First-principles data

We ran DD-PBE0 on HSE06 geometries on a substitutional Cu impurity at the Al site (CuAl) in α-Al2O3 in R-3c (defect charge -1, electron spin 1/2, point symmetry ~C1) and found that its total spin-up minus spin-down population of the Al atoms is 0.00 electrons, its total spin-up minus spin-down population of the Cu atoms is 0.82 electrons and its total spin-up minus spin-down population of the O atoms is 0.18 electrons.
We ran rev-vdW-DF2 on NH2 adsorbed on Mo(111) and found that its sum of net atomic Bader charges over the adsorbate is -0.52 e, its adsorption-induced work function shift Δφ for a surface area of 1.2 nm² per adsorbate is -0.27 eV and its highest-frequency harmonic mode of the adsorbate is 3417 cm⁻¹.
When rs-AlN with 50 cation% Ga (zero external stress, random alloy modelled by one Al24Ga24N48 SQS) is calculated with DFT (PBEsol), the cell parameter a is 4.137 Å.
When a Zn atom (bonded to 3 O and 1 H; to 4 O without the defect; 1.99 Å from the defect) at an O vacancy holding one H (charge -1; as H on metal; the missing O was bonded to 2 In and 2 Zn; nearest metals Zn at 2.0 Å, In at 2.1 Å, In at 2.3 Å, Zn at 2.4 Å and Ga at 2.7 Å) in amorphous In-Ga-Zn-O (In:Ga:Zn = 2:1:2) is calculated with LAK on r²SCAN geometries (remark: such values missed their lab check; a learned potential made the glass; it may ionize in a larger cell; metals trap two of the electrons, and in HSE06 such forms are almost never as stable as charge +1), the C_Q(⁶⁷Zn) is 20.7 MHz.
We ran DD-PBE0 on r²SCAN geometries on H-free amorphous silicon oxycarbide (9% C) with one extra La atom (midgap Fermi level) (remark: not checked against measurements; the glass is a bond-switching model) and found that its q of the most stable charge state is 1 e.
When the gas-phase silylation Rh(CH2CHCH2)3 + SiH2Cl2 → Rh(CH2CHCH2)2(SiHCl2) + CH3CHCH2 is calculated with ωB97M-V//ωB97X-D3(BJ) (remark: not checked against measurements), the ΔH‡ (298 K, singlet path, vs. separated reactants) is 29.9 kJ mol⁻¹.
We ran DFT (r2SCAN) on an Al substitutional (AlC) in cubic diamond (C) (defect charge of -1) and found that its Al off-site displacement Δr is 0.00 Å.
When NbH3Cp2 adsorbed on Si-terminated NbSi2(10-12) is calculated with optB88-vdW//rev-vdW-DF2 (remark: the same calculation in rev-vdW-DF2 missed its lab check on binding energies), the harmonic Gibbs free energy of adsorption at 10 Pa and 200 °C is -0.19 eV, the harmonic Gibbs free energy of adsorption at 10 Pa and 300 °C is 0.08 eV and the harmonic Gibbs free energy of adsorption at 10 Pa and 400 °C is 0.36 eV.